Calculated properties

crystal  space group  method  computed band gap [eV]
cubic ZrNb3C4  Pm-3m  HISS+SOC  0.00